{"compound": "K2O4TlV", "space_group": "No. 59", "method": "r2SCAN", "average K Bader charge [e]": 0.85, "average Tl Bader charge [e]": 0.73, "average V Bader charge [e]": 2.21, "average O Bader charge [e]": -1.16}
{"compound": "CuO3Y", "space_group": "No. 57", "method": "r2SCAN", "C44 [GPa]": 67.3, "C55 [GPa]": 43.5, "C66 [GPa]": 81.9}
{"compound": "BiCs3", "space_group": "No. 225", "method": "r²SCAN with spin–orbit coupling", "valence-band spin splitting [meV]": 0.00, "VB spin-splitting coefficient α [eV Å]": 0.00, "SOC-induced conduction-band spin splitting [meV]": 0.00, "conduction-band spin-splitting constant α [eV Å]": 0.00}
{"compound": "BaGe2Pt", "space_group": "No. 63", "method": "r2SCAN", "ε_2 at 3 eV excluding the intraband (Drude) term": 9.8, "ε_2 at 5 eV excluding the intraband (Drude) term": 6.6}
{"compound": "CoInPtZr", "space_group": "No. 216", "method": "r2SCAN", "L* (CIELAB colour)": 75, "CIELAB a*": -2, "b* coordinate in CIELAB colour space": 0.00, "C* value in CIELAB color space": 2}
{"compound": "Ba2GaGeP", "space_group": "P21/m", "method": "r²SCAN+rVV10", "bandgap pressure coefficient α_P [meV/GPa]": -13.9, "calculated band-gap deformation potential dE_g/d ln V [eV]": 0.44, "calculated volume deformation potential of the minimum direct band gap [eV]": 1.55, "modulus of hydrostatic compression [GPa]": 31.9}
{"compound": "AtBiNa2O6", "space_group": "No. 14", "method": "r2SCAN", "n-type DOS effective mass [mₑ]": 0.51, "N_C (300 K) [per cm³]": 9e+18, "gap to the next-higher conduction band [eV]": 0.04, "effective mass (holes) [mₑ]": 1.2, "hole density-of-states effective mass [mₑ]": 4.3, "valence band effective density of states N_v at 300 K [per cm³]": 2.2e+20}
{"compound": "BiCl4N3S4", "space_group": "No. 2", "method": "HSE06", "calculated band gap [eV]": 2.97}
{"compound": "F6MnNb", "space_group": "No. 2", "method": "r²SCAN+U", "bulk modulus B_0 [GPa]": 13}
{"compound": "BaAlSn", "space_group": "P-6m2", "method": "r2SCAN", "unsigned quadrupole coupling constant (QCC) of Al [MHz]": 0.646, "highest nuclear quadrupole resonance frequency of aluminum [MHz]": 0.194, "EFG tensor eigenvalue V_zz for Sn [×10²¹ V/m²]": -4.67, "Sn-site field-gradient asymmetry parameter": 0.00}
{"compound": "Hf2GaAl", "space_group": "Amm2", "method": "r2SCAN", "remark": "metallic, and in good metals electrons carry most of the heat", "B/G": 1.70, "speed of longitudinal sound waves [km/s]": 4.73, "transverse sound velocity [km/s]": 2.72, "Debye velocity [km/s]": 3.02, "T_Debye [K]": 340, "κ_min [W/m-K]": 0.81}
{"compound": "Li3NbO4", "space_group": "No. 139", "method": "r²SCAN with spin–orbit coupling", "valence-band spin splitting [meV]": 0.00, "VB spin-splitting coefficient α [eV Å]": 0.00, "SOC-induced conduction-band spin splitting [meV]": 0.00, "conduction-band spin-splitting constant α [eV Å]": 0.00}
{"compound": "Y6GeTe2Se3", "space_group": "C2/m", "method": "r²SCAN+rVV10", "unscreened free-carrier plasma energy ħω_p [eV]": 3.48, "lowest principal unscreened plasma frequency [eV]": 3.32, "lowest plasmon frequency [eV]": 16.18, "solar absorptance of an opaque sample [%]": 55, "visible light transmission (VLT) through a 10 nm film [%]": 58, "spectral width of the hyperbolic regime [eV]": 0.00}
{"compound": "Na2LiLaBr6", "space_group": "R3", "method": "r²SCAN+rVV10", "average Na Bader charge [e]": 0.87, "average Li Bader charge [e]": 0.92, "average La Bader charge [e]": 2.02, "average Br Bader charge [e]": -0.78}
{"compound": "Ag2LaMg4", "space_group": "No. 65", "method": "r2SCAN", "average La Bader charge [e]": 1.51, "average Mg Bader charge [e]": 0.77, "average Ag Bader charge [e]": -2.30}
{"compound": "CaSn3Br8", "space_group": "R-3m", "method": "r²SCAN+rVV10", "V/N [Å³ per atom]": 33.5}
{"compound": "ScSi4TiZr4", "space_group": "No. 83", "method": "r2SCAN", "resistivity–mean free path product along the worst axis [×10⁻¹⁶ Ω m²]": 34.1, "current spin polarization [%]": 13}
{"compound": "FrMn(HSO4)(SO4)·2H2O", "space_group": "No. 1", "method": "r²SCAN+U", "conduction-band effective mass [mₑ]": 0.49}
{"compound": "TlCr3Se5", "space_group": "C2/m", "method": "r2SCAN", "formation energy from the elements [eV/atom]": -0.81}
{"compound": "CeYS2F2", "space_group": "P4mm", "method": "r2SCAN", "formation energy from the elements [eV/atom]": -3.33}
{"compound": "Br4GaRb", "space_group": "No. 62", "method": "r²SCAN+rVV10", "calculated band gap [eV]": 3.91}
{"compound": "Au2Nb3", "space_group": "No. 139", "method": "r2SCAN", "L* (CIELAB colour)": 80, "CIELAB a*": -3, "b* coordinate in CIELAB colour space": 0.00, "C* value in CIELAB color space": 3}
{"compound": "Gd4O12Zr3", "space_group": "No. 1", "method": "r2SCAN", "n-type DOS effective mass [mₑ]": 3.2, "N_C (300 K) [per cm³]": 1.4e+20, "energy separation to the next conduction band of the same spin [eV]": 0.17, "ΔE from CBM to opposite-spin CBM [eV]": 0.01, "effective mass (holes) [mₑ]": 8.9, "hole density-of-states effective mass [mₑ]": 8.6}
{"compound": "MgTiZn6", "space_group": "No. 123", "method": "r2SCAN", "unsigned quadrupole coupling constant (QCC) of Ti [MHz]": 1.02, "highest nuclear quadrupole resonance frequency of titanium [MHz]": 0.219}
{"compound": "FeLaO6SnSr", "space_group": "No. 7", "method": "r²SCAN+U shifted to the HSE06 gap", "refractive index along c* at a wavelength of 589 nm": 2.11, "index of refraction for b-polarized light (589 nm)": 2.13, "n (E ∥ a, λ = 589 nm)": 2.13}
{"compound": "Ag2AlCaGa", "space_group": "No. 44", "method": "r2SCAN", "ε_2 at 3 eV excluding the intraband (Drude) term": 6.8, "ε_2 at 5 eV excluding the intraband (Drude) term": 5.2}
{"compound": "CaNbO3", "space_group": "No. 62", "method": "r2SCAN", "ε_2 at 3 eV excluding the intraband (Drude) term": 0.10, "ε_2 at 5 eV excluding the intraband (Drude) term": 1.8}
{"compound": "KSn2P2", "space_group": "R-3m", "method": "r²SCAN+rVV10", "formation energy from the elements [eV/atom]": -0.33}
{"compound": "AlLa2Ni6", "space_group": "No. 164", "method": "r2SCAN", "formation energy from the elements [eV/atom]": -0.27}
{"compound": "BLiSi", "space_group": "No. 216", "method": "r2SCAN", "n-type DOS effective mass [mₑ]": 0.71, "N_C (300 K) [per cm³]": 1.5e+19, "gap to the next-higher conduction band [eV]": 2.30, "effective mass (holes) [mₑ]": 0.29, "hole density-of-states effective mass [mₑ]": 1.2, "valence band effective density of states N_v at 300 K [per cm³]": 3.4e+19}
{"compound": "HgSn2Br6", "space_group": "C2/m", "method": "r²SCAN+rVV10", "formation energy from the elements [eV/atom]": -0.72}
{"compound": "Fe5O24P6W", "space_group": "No. 1", "method": "r²SCAN+U shifted to the HSE06 gap", "real part of the refractive index at 589 nm with the electric field 57° off the a axis": 1.93, "RI at 589 nm (vibration direction 54° from b)": 1.95, "real part of the refractive index at 589 nm with the electric field 34° off the a axis": 2.06}